Simulation summary

crystal & space group & case & measured & functional & remark & m$_e$* [m₀] \\
\hline
GeBi2Te4 & - & sheet & - & PW91 & - & 0.11 \\
tetragonal lanthanum oxychloride & - & - & - & DFT (r2SCAN) & - & 0.80 \\
AsCa$_6$Cl$_6$P & P4/mmm, #123 & - & - & DFT-PBEsol & - & 0.42 \\
PbZn5S6 & P3m1 & on the lattice of HgZn5S6 & - & DFT-PBEsol & - & 0.78 \\
CaO$_3$Zn$_2$ & C2, #5 & - & - & DFT-PBEsol & - & 0.30 \\
W3MoSe8 & P-6m2 & -0.5% biaxial strain in the (0001) plane & - & PBE+D3(BJ) & - & 0.47 \\
InN$_4$Sc$_3$ & R$\bar{3}$m, #166 & uniaxially strained by +1.2% along [1$\bar{1}$00] & - & DFT-PBEsol & doubtful & 0.42 \\
BaHfO$_6$SrZr & Pmmm, #47 & - & - & DFT-PBEsol & - & 0.47 \\
AlAuSe$_2$ & P6$_3$/mmc, #194 & - & - & DFT-PBE & - & 0.14 \\
Ge$_5$Se$_3$SnTe$_3$ & - & freestanding sheet & - & DFT-PBEsol & - & 0.11 \\
GeSnTe$_2$ & P2$_1$/m, #11 & - & - & rev-vdW-DF2 & doubtful: the gap is so narrow that the bands may be inverted & 0.13 \\
stishovite (silicon dioxide) & - & 8 GPa & SiO2 (amorphous): electron mass 0.5 m_e (film, tunnelling effective mass, thermally grown thin oxide, Fowler-Nordheim tunnelling) & LDA (VWN) & - & 0.47 \\
Ba$_3$HfO$_9$Ti$_2$ & Pmm2, #25 & under biaxial strain of +1.6% in the (001) plane & - & DFT (r2SCAN) & - & 0.92 \\
α-lead difluoride & - & +3.6% biaxial (001) strain at constant perpendicular cell length & - & DFT-PBEsol & doubtful & 0.84 \\
GeO$_8$Si$_2$Sn & Pm, #6 & 5 GPa & - & DFT-PBE & - & 0.33 \\
SrAg4SnO4 & C2 & - & - & DFT-PBE & doubtful & 1.25 \\
AlInN$_2$ & Pna2$_1$, #33 & - & - & DFT (r2SCAN) & - & 0.22 \\
Al$_4$GaSb$_5$ & R3m, #160 & under biaxial strain of +1.5% in the (0001) plane & - & DFT-PBE & doubtful: the gap is so narrow that the bands may be inverted & 0.04 \\
O$_6$Si$_2$Ti & C2, #5 & uniaxially strained by -3.6% along [010], zero transverse strain & - & DFT-PBEsol & doubtful & 7.04 \\
BrCa$_2$Cl$_5$Rb$_2$ & Cmmm, #65 & in the unit cell of Cs$_2$Ca$_2$Cl$_5$Br & - & rev-vdW-DF2 & - & 0.41 \\
Mg4CdZnAs4 & Pm & - & - & PW91 & - & 0.06 \\
Ba$_3$O$_9$SnTi$_2$ & P4/mmm, #123 & 12 GPa & - & DFT (r2SCAN) & - & 0.67 \\
NaPb2LaTi4O12 & P-42m & - & - & DFT-PBE & - & 0.69 \\
BaHgGeSe4 & Ama2 & +3.6% shear strain between [001] and [010] & - & DFT-PBE & - & 0.51 \\
Li4ZrCO6 & C2 & on the lattice of Li4TiCO6 & - & DFT (r2SCAN) & - & 1.58 \\
O$_6$Pb$_2$SnTi & P4mm, #99 & - & - & DFT (LDA) & - & 0.49 \\
AgAl$_2$CuSe$_4$ & I$\bar{4}$, #82 & under biaxial strain of -2% in the (001) plane & - & DFT-PBEsol & - & 0.11 \\
Ga$_5$InN$_6$ & Cm, #8 & uniaxially strained by +1% along [100] & - & DFT-PBEsol & - & 0.13 \\
Ba$_2$O$_6$TiZr & Pmm2, #25 & under biaxial strain of -3% in the (001) plane & - & DFT-PBEsol & - & 0.69 \\
TaNbO5 & P21/m & - & - & DFT-PBE & - & 0.63 \\
HfO$_6$Pb$_2$Ti & P4mm, #99 & under biaxial strain of -1% in the (001) plane & - & DFT-PBE & doubtful & 1.06 \\
Al$_5$As$_5$Ga$_2$P$_2$ & R3m, #160 & uniaxially strained by -4.5% along [1$\bar{1}$00] & - & DFT-PBE & - & 0.41 \\